| Formula | Space group | Case | Theory | Remark | Result |
|---|---|---|---|---|---|
| LiICl₂ | #194 | at 1 GPa | DFT (r2SCAN) | - | onset of strong absorption (10 per μm) 3.546 eV; reflectance at 589 nm 14.76 %; refractive index at 589 nm 2.247; extinction coefficient at 589 nm 0.038; refractive index at 193 nm 1.546; extinction coefficient at 193 nm 0.564 |
| BaSrZrS₄ | #107 | - | DFT (r2SCAN) | - | calculated smallest direct gap 1.063 eV |
| CrNb₄ | #87 | - | DFT (LDA) | - | density of states within about 0.2 eV of the Fermi level 1.259 states/eV per atom |
| ZrTi₂PtSi₄ | #6 | - | DFT-PBEsol | - | energy of formation -0.68 eV/atom |
| NaAg₂AlF₆ | #225 | at 6 GPa | DFT (r2SCAN) | doubtful: two programs disagree under PBEsol | hole mass (harmonic mean over directions) 2.870 m_e |
| ScTiIr2 | P4/mmm | - | DFT-PBEsol | - | density of states within about 0.2 eV of the Fermi level 0.560 states/eV per atom; mean Fermi velocity 4.313 10⁵ m/s |
| MoPtSe₂Te₂ | #8 | - | r2SCAN+rVV10 | - | density of states within about 0.2 eV of the Fermi level 0.558 states/eV per atom |
| HfO2 | Pca21 | -1.5% uniaxial strain along [001] | DFT-PBEsol | - | mean electron mass 1.74 m_e |
| α-Y2Si2O7 | P-1 | +1% uniaxial strain along [001] | rev-vdW-DF2 | - | calculated band gap 4.84 eV |
| ordered Ga₀.₂Al₀.₈N | #44 | on the lattice of InAl4N5 | DFT (r2SCAN) | - | bulk modulus 162 GPa |
| ordered ZrCuGe₀.₅Si₀.₅Sb | #115 | - | PET-OMat-S (machine-learned potential) | - | energy of formation -0.41 eV/atom |
| In3Au2P5 | P4/mmm | on the lattice of In3Ga2P5 | DFT (r2SCAN) | - | density of states within about 0.2 eV of the Fermi level 0.443 states/eV per atom |
| AlNbF8 | Amm2 | - | rev-vdW-DF2 | doubtful | hole mass (harmonic mean over directions) 9.053 m_e |
| Li₅PO | #123 | - | r2SCAN0 | - | calculated smallest direct gap 3.108 eV |
| ordered Cd₀.₄Hg₀.₆S₀.₄Te₀.₆ | #8 | - | hybrid DFT (HSE06) | - | calculated smallest direct gap 0.233 eV |
| Cs₂AuIrCl₆ | #225 | - | SevenNet-l3i5 (machine-learned potential) | - | volume 27.9 Å³/atom |